Calculated properties

rev-vdW-DF2 gives the reaction Mo(OH)* + H* → Mo* + H2O* on Si-terminated Mo3Si(110) (remark: this method puts whole depositions too far uphill) a reaction energy for separately adsorbed reactants and products of 0.83 eV.

DD-PBE0 gives Cl on O's site in amorphous In-Ga-Zn oxide (In:Ga:Zn = 2:3:1) (at an O site originally bonded to Ga at 1.85 Å, Ga at 2.02 Å, In at 2.09 Å) (remark: a learned potential made the glass; not checked against measurements; one site in one model) a (1-/1+) level's depth below the conduction band minimum of -0.82 eV.

HSE06 gives a substitutional nitrogen impurity (N_O) in amorphous In-Ga-Zn-O of composition In:Ga:Zn = 1:1:4 (3-fold O site, pre-defect distances 1.85/1.85 Å to Ga and 1.92 Å to Zn) (remark: a learned potential made the glass; not checked against measurements, and a related check on crystals missed; a single hole may be bound too weakly; one site in one model) a (0/1+) level's depth below the conduction band minimum of 1.02 eV, a (1-/0) level's depth below the conduction band minimum of 0.83 eV, a (0/1+) level relative to the valence band maximum of 1.36 eV and a (1-/0) level relative to the valence band maximum of 1.55 eV.

rev-vdW-DF2 predicts that GeI4 adsorbed on bare Cu(111) (coverage 1.14 per nm², reacted: split into GeI (on Cu) and 3 × I (on Cu), 3 Ge-I bonds opened) has a shortest Ge-Cu bond length between adsorbate and surface of 2.41 angstrom.

PBEsol predicts that LiLuSn in P63mc, #186 (structure optimized with r2SCAN) has a mean Fermi velocity vF of 4.38 ×10⁵ m/s.

PBE0-D3(BJ)/SMD//B3LYP-D4 predicts that the aqueous cleavage of the In-P bond of In(OH)2(H2O)-PH2 (a cluster model of InP) by OH⁻ (3 further explicit waters, etchant at 1 mol/L, hydrolysis) (remark: this method missed its lab check; the metal has fewer neighbors than in many solids, so may react far more easily than its film; the metal may hold too few waters; ωB97M-V's barriers on metals are below measured ones) has a ΔG‡ at 25 °C (maximum rise in G from the reactants or any prior minimum) of 117.4 kJ/mol and a log10 of the per-bond transition state theory rate in s⁻¹ at 25 °C in 1 M etchant of -7.8.

r2SCAN-D4/SMD//B3LYP-D4 predicts that the oxidative attack of aqueous HO2⁻ on the Ge–Sn bond of the Ge(OH)3–SnH3 cluster model of GeSn (3 more waters included explicitly, 1 mol dm⁻³ etchant, oxidation proceeds stepwise) (remark: this method missed its lab check) has a Gibbs free energy of the reactant complex relative to the separated reactants at 25 °C of -0.1 kJ/mol, a relative Gibbs energy of TS1 (Ge-O formation, 25 °C, separated reactants taken as zero) of 12.4 kJ/mol, a ΔG of the adduct intermediate with respect to the separate reactants at 25 °C of -2.0 kJ/mol, a Gibbs energy of the second transition state relative to the separated reactants (Sn-O forms, Ge-Sn breaks, O-O breaks and 2 H transfers, 25 °C) of 12.2 kJ/mol and a Gibbs energy ΔG of the post-reactive complex relative to the reactants at infinite separation (25 °C) of -353.6 kJ/mol.

ωB97M-V/SMD//B3LYP-D4 predicts that the aqueous cleavage of the Hf-O bond of Hf(OH)3-OZr(OH)3 (a cluster model of doped or mixed HfO2) by water (3 further explicit waters, in pure water, hydrolysis) (remark: this method missed its lab check; the change with temperature is unreliable; the metal has fewer neighbors than in many solids, so may react far more easily than its film; the metal may hold too few waters; ωB97M-V's barriers on metals are below measured ones; forms with a further bridge, which can be much lower, were left out) has a ΔG‡ at 80 °C (maximum rise in G from the reactants or any prior minimum) of 61.0 kJ/mol, a log10 of the pseudo-first-order Eyring rate constant per bond in s⁻¹ at 80 °C in pure water of 3.8, a ΔG‡ at 160 °C (maximum rise in G from the reactants or any prior minimum) of 63.0 kJ/mol and a log10 of the pseudo-first-order Eyring rate constant per bond in s⁻¹ at 160 °C in pure water of 5.4.

CCSD(T)//ωB97X-D3(BJ) predicts that gaseous Si(NEt2) (name: (diethylamido)silicon) (remark: not checked against measurements) has a vertical ionization energy of 6.32 eV and a first adiabatic ionization energy of 6.11 eV.

ωB97M-V//ωB97X-D3(BJ) predicts that the gas-phase dissociation SiF4(NMe3) → SiF3(NMe3) + F (remark: not checked against measurements) has a BDE(0 K) of 6.82 eV.

harmonic transition-state theory on RPBE//rev-vdW-DF2 gives *NHN → *NH + *N over Ir(211) a log10(kf/s⁻¹) at 200 °C of 2.3, a log10(kf/s⁻¹) at 300 °C of 4.0, a log10(kf/s⁻¹) at 400 °C of 5.3 and a log10 of the reverse rate coefficient in s⁻¹ per surface site at 300 °C, for unit coverages of the reacting species of -5.6.

r2SCAN (VASP) gives B on In's site at the intrinsic stacking fault on (111) in InP in F-43m (charge 0) (remark: not checked against measurements) a segregation energy at the site closest to the fault plane (negative = bound) of 0.040 eV and a minimum segregation energy among sites near the fault, negative if attractive of -0.015 eV.

r2SCAN predicts that polar orthorhombic (Pca21) Hf0.5Zr0.5O2 with Ti on 6.25% of the cation sites (-3% biaxial strain relative to the polar phase's (001) plane, lowest-energy orientation for this phase, one Hf15Zr15Ti2O64 SQS cell) (remark: not checked against measurements) has a shortest cell edge in the pseudocubic setting of 4.880 angstrom, an intermediate pseudocubic lattice parameter of 5.107 angstrom and a longest pseudocubic axis of 5.313 angstrom.

ωB97M-V//r2SCAN+rVV10 gives the reaction SiH3CH3(g) → SiH3* + CH3* (dissociative adsorption; SiH3 goes to the Ge atom and CH3 to the Si atom) at the two atoms of one dimer (bare Si and bare Ge) on hydrogen-passivated (2×1) reconstruction of the silicon (001) surface, outside the reaction site (2.36 nm² surface cell) (remark: r2SCAN+rVV10 missed its lab check on barriers) an activation energy from the adsorbed state of 1.43 eV, a TS energy vs. separated reactants of 0.80 eV, an activation energy of the reverse reaction of 3.11 eV and a maximum uphill energy along the reaction pathway, from any state to any later one of 1.43 eV.

ωB97X-D3(BJ) predicts that gaseous Mo(PhEt)⁺ (doublet, cation of: (ethylbenzene)molybdenum) has a zero-point energy of 4.339 eV.

harmonic transition-state theory on rev-vdW-DF2 gives CH3CH2CH_ads → CH3CH2C_ads + H_ads on aluminum-terminated RuAl(100) (remark: this method missed its lab check on barriers) a log10(kf/s⁻¹) at 200 °C of -1.1, a log10(kf/s⁻¹) at 300 °C of 1.4, a log10(kf/s⁻¹) at 400 °C of 3.1 and a log10 of the reverse rate coefficient in s⁻¹ per surface site at 300 °C, for unit coverages of the reacting species of 6.4.

r2SCAN ΔSCF predicts that a Sc substitutional on Si in α-quartz SiO2 in P3221, #154 (charge -1, atom: O with 1 Si at 1.58 Å and 1 Sc at 1.95 Å, 1.9 Å from the defect) (remark: such values missed their lab check) has an O 1s core-level shift relative to the perfect crystal of -2.80 eV, an initial-state contribution to the O 1s core-level shift relative to the perfect crystal of -2.28 eV and a final-state contribution to the O 1s core-level shift relative to the perfect crystal of -0.52 eV.

r2SCAN predicts that oxygen vacancy in W(110)/amorphous Al2O3/W(110) capacitor stack (in a-Al2O3, 3.7 Å from the outermost atomic plane of the electrode at interface 1, coordinated by 3 Al, 8.8×10¹³ cm⁻²) (remark: one site in one model; not checked against measurements) has a formation energy with the electron reservoir at the electrode Fermi level and O2 molecules as the atomic reservoir of 6.59 eV and an E_scav(O), this site → interstitial in the electrode interior (negative = exothermic) of 6.89 eV.

ωB97X-D3(BJ) predicts that gaseous Ir(MeCp)⁺ (doublet, cation of: (methylcyclopentadienyl)iridium) has a shortest Ir–C bond length (central atom to ligand) of 2.106 angstrom and a longest Ir–C distance from the central atom to a ligand of 2.193 angstrom.

r2SCAN predicts that an In atom (bonded to 5 O; 2.67 Å from the defect) at interstitial H (charge -1; as a hydroxyl; nearest metals In at 2.5 Å, In at 2.7 Å, Zn at 2.8 Å, In at 2.8 Å and In at 3.1 Å) in amorphous InGaZnO4 with a low mass density of 5.24 g cm⁻³ (remark: not checked against measurements; a learned potential made the glass; metals trap two of the electrons, and in HSE06 such forms are almost never as stable as charge +1; includes a lasting rearrangement of the glass; without the cell's charged background, about 0.2 eV higher per unit of positive charge; with the core hole its sign may differ) has an initial-state In 1s core-level shift (CLS) from the mean In binding energy in the defect-free film of 0.29 eV and an initial-state In 1s core-level binding energy shift relative to the same atom in the defect-free structure of 0.24 eV.

r2SCAN+rVV10//rev-vdW-DF2 predicts that *CH3C(CH)(CH3)NH2 → *CH3C(C)(CH3)NH2 + *H over Rh(111) (remark: not checked against measurements; the slab's lower magnetic state isn't used) has a reaction energy for separately adsorbed reactants and products of -0.38 eV.

CCSD(T)//ωB97X-D3(BJ) gives gaseous MnO2Cl (name: chlorodioxomanganese) (remark: not checked against measurements; a large triples correction; a ground state's spin is unsure; spin-contaminated) an EA_adiab of 3.17 eV.

DD-PBE0 on HSE06 geometries predicts that an interstitial Cu atom in monoclinic HfO2 (charge +2, spin 1/2, about Ci symmetry, nucleus: Cu with 4 O at 1.90 to 1.91 Å and 2 Hf at 2.55 Å, part of the defect and with the most spin) (remark: transition-metal guests' couplings missed their lab check; much of the isotropic part may be the PAW potential's error; the orbital term is left out, and may be large) has an isotropic hyperfine coupling constant a_iso for ⁶³Cu of -363 MHz.

r2SCAN + Landauer transport predicts that P occupying Ni sites at a symmetric tilt boundary in CsCl-type NiAl (Σ = 5, boundary plane (210), tilt axis [001]) (solute coverage of 5.45 nm⁻²) (remark: this method missed its lab check on pure metals' clean boundaries; the solute changed the boundary's structure; may not be converged) has an excess specific resistance relative to the clean boundary of 0.83 fΩ m², a specific resistance of 1.65 fΩ m², a mean reflection coefficient for electrons of 62.6 % and a Landauer conductance divided by cross-sectional area of 0.3800 ×10¹⁵ S/m².